{"formula": "P substituting for Si close to the interface of SiO2 with the polar 4H-SiC surfaces", "case": "0.8 Å deep in 4H-SiC, interface 1, Si-face (0001) 4H-SiC/SiO2", "xc": "HSE06", "remark": "one site in one model; this method missed its lab check", "+1/-1 trap level above the valence band edge of 4H-SiC [eV]": 2.81}